According to r2SCAN+rVV10, for the best-conducting or the mean polarisation, CaIr₂Si₂ in I4/mmm, No. 139 (remark: above a zero of ε1 at 2.21 eV that is too damped to count) has a lowest plasmon energy for the electric field along the most conductive direction or averaged over directions of 15.49 eV.
At the r2SCAN, for the best-conducting or the mean polarisation level, Ba₅Ga₅Sn in P-6m2, No. 187 shows a lowest plasmon energy for the electric field along the most conductive direction or averaged over directions of 9.91 eV.
At the r2SCAN+rVV10, for the best-conducting or the mean polarisation level, Hg₂InNbS₂ in P-6m2, No. 187 shows a lowest plasmon energy for the electric field along the most conductive direction or averaged over directions of 14.44 eV.
According to PBEsol, for the best-conducting or the mean polarisation, Zr₆ReSb₂ in P-62m, No. 189 (wavelength: 633, thickness: 10) (remark: above a zero of ε1 at 0.63 eV that is too damped to count) has a lowest plasmon energy for the electric field along the most conductive direction or averaged over directions of 17.55 eV.
According to r2SCAN, for the best-conducting or the mean polarisation, Mg₅InGa in Ima2, No. 46 (remark: above a zero of ε1 at 0.96 eV that is too damped to count) has a lowest plasmon energy for the electric field along the most conductive direction or averaged over directions of 11.96 eV.
According to r2SCAN, for the best-conducting or the mean polarisation, LiMgHg in P6₃/mmc, No. 194 has a lowest plasmon energy for the electric field along the most conductive direction or averaged over directions of 10.31 eV.
According to r2SCAN, for the best-conducting or the mean polarisation, Mg2InGa in Pmmm has a lowest plasmon energy for the electric field along the most conductive direction or averaged over directions of 12.79 eV.
At the r2SCAN, for the best-conducting or the mean polarisation level, CaHf₂TiN₄ in R-3m, No. 166 (wavelength: 633, thickness: 10) shows a lowest plasmon energy for the electric field along the most conductive direction or averaged over directions of 14.46 eV.
According to r2SCAN, for the best-conducting or the mean polarisation, HfNbTe in P4/nmm, No. 129 (wavelength: 633, thickness: 10) has a lowest plasmon energy for the electric field along the most conductive direction or averaged over directions of 18.91 eV.
At the r2SCAN, for the best-conducting or the mean polarisation level, Y2MgNi2 in P4/mbm shows a lowest plasmon energy for the electric field along the most conductive direction or averaged over directions of 12.54 eV.
According to r2SCAN, for the best-conducting or the mean polarisation, Nb₂Sn in I4/mmm, No. 139 (remark: above a zero of ε1 at 0.69 eV that is too damped to count) has a lowest plasmon energy for the electric field along the most conductive direction or averaged over directions of 7.50 eV.
At the r2SCAN, for the best-conducting or the mean polarisation level, AlTi₄N₃ in P6₃/mmc, No. 194 (remark: above a zero of ε1 at 1.24 eV that is too damped to count) shows a lowest plasmon energy for the electric field along the most conductive direction or averaged over directions of 13.58 eV.
At the r2SCAN, for the best-conducting or the mean polarisation level, CaYCo₄B₄ in P4/mmm, No. 123 (remark: above a zero of ε1 at 0.80 eV that is too damped to count) shows a lowest plasmon energy for the electric field along the most conductive direction or averaged over directions of 15.35 eV.
According to PBEsol, for the best-conducting or the mean polarisation, SrY₃Pd₄ in Im-3m, No. 229 (wavelength: 633, thickness: 10) (remark: above a zero of ε1 at 2.83 eV that is too damped to count) has a lowest plasmon energy for the electric field along the most conductive direction or averaged over directions of 10.53 eV.
At the r2SCAN+rVV10, for the best-conducting or the mean polarisation level, Na₂Ca₂Ta₃O₁₀ in I4/mmm, No. 139 shows a lowest plasmon energy for the electric field along the most conductive direction or averaged over directions of 1.66 eV.
At the r2SCAN+rVV10, for the best-conducting or the mean polarisation level, RbAuC₄ in Fmmm, No. 69 shows a lowest plasmon energy for the electric field along the most conductive direction or averaged over directions of 1.59 eV.
According to PBEsol, for the best-conducting or the mean polarisation, LiAcSb₂Se in P4/nmm, No. 129 (wavelength: 1064, thickness: 10) (remark: above a zero of ε1 at 2.71 eV that is too damped to count) has a lowest plasmon energy for the electric field along the most conductive direction or averaged over directions of 13.11 eV.
At the PBEsol, for the best-conducting or the mean polarisation level, YThSe₂ in R-3m, No. 166 (wavelength: 633, thickness: 10) shows a lowest plasmon energy for the electric field along the most conductive direction or averaged over directions of 15.02 eV.
According to r2SCAN, for the best-conducting or the mean polarisation, ordered LiMg₀.₅Cd₀.₅ in Fm-3m, No. 225 has a lowest plasmon energy for the electric field along the most conductive direction or averaged over directions of 8.81 eV.
At the PBEsol, for the best-conducting or the mean polarisation level, Na9Ga25N25 in P3m1 (wavelength: 1064, thickness: 10) shows a lowest plasmon energy for the electric field along the most conductive direction or averaged over directions of 1.54 eV.
At the r2SCAN+rVV10, for the best-conducting or the mean polarisation level, ScTi₂B₂O₂ in R-3m, No. 166 shows a lowest plasmon energy for the electric field along the most conductive direction or averaged over directions of 16.66 eV.
At the r2SCAN+rVV10, for the best-conducting or the mean polarisation level, BaMg₄Hg₅ in P4/mmm, No. 123 shows a lowest plasmon energy for the electric field along the most conductive direction or averaged over directions of 7.68 eV.
At the r2SCAN+rVV10, for the best-conducting or the mean polarisation level, Lu₅PtTe₄ in C2/m, No. 12 shows a lowest plasmon energy for the electric field along the most conductive direction or averaged over directions of 15.84 eV.
According to r2SCAN, for the best-conducting or the mean polarisation, SrZn₂Ge₂ in I4/mmm, No. 139 has a lowest plasmon energy for the electric field along the most conductive direction or averaged over directions of 13.90 eV.